Co3Se4 (tricobalt tetraselenide) in Cmce by r²SCAN => largest atomic moment 1.12 μB, magnetisation 0.28 T, size of the spin polarisation at Fermi level 21 %, lead of parallel spins over the best other order 13 meV per magnetic atom
VCr3Ni3 in P21/m by r²SCAN => largest atomic moment 2.51 μB, magnetisation 0.00 T, size of the spin polarisation at Fermi level 0.00 %
TaVSbTe6 in P-3 by r2SCAN+rVV10 (remark: the magnetic order is undecided) => largest atomic moment 1.98 μB, magnetisation 0.00 T, size of the spin polarisation at Fermi level 0.00 %, lead of parallel spins over the best other order -3 meV per magnetic atom
Y-Fe-Ni compound Y3FeNi in C2/m by r²SCAN => largest atomic moment 2.45 μB, lead of parallel spins over the best other order -9.9 meV per magnetic atom
niobium vanadium oxide Nb2VO7 in P21/c by r2SCAN+U+rVV10 (remark: the magnetic order is undecided) => largest atomic moment 0.84 μB, magnetisation 0.10 T, lead of parallel spins over the best other order 0.0 meV per magnetic atom
Zr-Fe-Pt compound Zr2FePt in Pmma by r²SCAN (remark: the magnetic order is undecided) => largest atomic moment 2.54 μB, magnetisation 0.25 T, size of the spin polarisation at Fermi level 6 %, lead of parallel spins over the best other order 2 meV per magnetic atom
Co3Ni4Cu in R-3m by r²SCAN (remark: the magnetic order is undecided) => largest atomic moment 1.97 μB, magnetisation 1.11 T, size of the spin polarisation at Fermi level 68 %, lead of parallel spins over the best other order 1 meV per magnetic atom
NiGe(BO3)2 in R-3 by r2SCAN+U (remark: the magnetic order is undecided) => largest atomic moment 1.74 μB, magnetisation 0.27 T, lead of parallel spins over the best other order 0.0 meV per magnetic atom
lead technetium oxide PbTcO3 in Imma by HSE06 => largest atomic moment 1.63 μB, magnetisation 0.00 T, lead of parallel spins over the best other order -273 meV per magnetic atom
bismuth nickel sulfide Bi2Ni2S5 in C2/m by r2SCAN+rVV10 => largest atomic moment 1.34 μB, magnetisation 0.00 T
SrYCuFeO5 in P4/nmm by r2SCAN+U => largest atomic moment 3.67 μB, magnetisation 0.00 T, lead of parallel spins over the best other order -13 meV per magnetic atom
scandium titanium oxide ScTi3O6 in C2/m by r2SCAN+U => largest atomic moment 0.63 μB, magnetisation 0.00 T
CoZr3S6 in Cm by r²SCAN (remark: the magnetic order is undecided) => largest atomic moment 1.41 μB, magnetisation 0.06 T
nickel manganese telluride NiMnTe3 in R-3 by r2SCAN+rVV10 (remark: the magnetic order is undecided) => largest atomic moment 3.81 μB, magnetisation 0.34 T, size of the spin polarisation at Fermi level 4 %, lead of parallel spins over the best other order 1 meV per magnetic atom
scandium boride Sc2B in P-3m1 by r²SCAN (remark: the magnetic order is undecided) => largest atomic moment 0.53 μB, magnetisation 0.13 T, size of the spin polarisation at Fermi level 4 %, lead of parallel spins over the best other order 0.0 meV per magnetic atom
1T-vanadium(IV) sulfide by r2SCAN+rVV10 (remark: the magnetic order is undecided) => largest atomic moment 1.04 μB, magnetisation 0.22 T, size of the spin polarisation at Fermi level 63 %, lead of parallel spins over the best other order 3 meV per magnetic atom
NiTiGeO5 in Cc by r2SCAN+U => largest atomic moment 1.66 μB, magnetisation 0.00 T, lead of parallel spins over the best other order -0.6 meV per magnetic atom
TaMoCrC in P4/nmm by r²SCAN => largest atomic moment 2.96 μB, magnetisation 0.00 T, size of the spin polarisation at Fermi level 0.00 %
barium copper cobalt nitride Ba2CuCoN2 in P21/c by r²SCAN => largest atomic moment 1.55 μB, magnetisation 0.00 T, lead of parallel spins over the best other order -2 meV per magnetic atom
Hf-Ti-Cr-Mn compound HfTiCrMn3 in R3m by r²SCAN => largest atomic moment 2.64 μB, magnetisation 0.43 T, size of the spin polarisation at Fermi level 30 %
Gd3Y13O24 in P1 by r²SCAN (remark: the magnetic order is undecided) => largest atomic moment 6.85 μB, magnetisation 0.14 T, lead of parallel spins over the best other order -2 meV per magnetic atom
cobalt zirconium selenide Co2ZrSe3 in P21/m by r2SCAN+rVV10 => largest atomic moment 1.97 μB, magnetisation 0.00 T, size of the spin polarisation at Fermi level 0.00 %, lead of parallel spins over the best other order -55 meV per magnetic atom
KBi2ScTiOs2O12 in R3 by HSE06 => largest atomic moment 1.36 μB, magnetisation 0.00 T, lead of parallel spins over the best other order -63 meV per magnetic atom
nickel hafnium oxide Ni3HfO5 in P21/c by r2SCAN+U => largest atomic moment 1.66 μB, magnetisation 0.00 T, lead of parallel spins over the best other order -92 meV per magnetic atom